Simulation summary

When the lutetium scandium nitride LuSc2N3 (P-3m1) is calculated with r2SCAN, the energy offset between the first and second valence bands is 0.00 eV.
We ran r2SCAN on ErCuAl intermetallic (P-62m) and found that its plasma frequency is 4.04 eV, its r.m.s. Fermi speed is 4.42 ×10⁵ m/s, its figure of merit ρ_0λ is 14.2 ×10⁻¹⁶ Ω m², its lowest plasma frequency ω_p is 3.70 eV, its ħω_p (max) is 4.65 eV and its ρλ product along the best axis is 11.1 ×10⁻¹⁶ Ω m².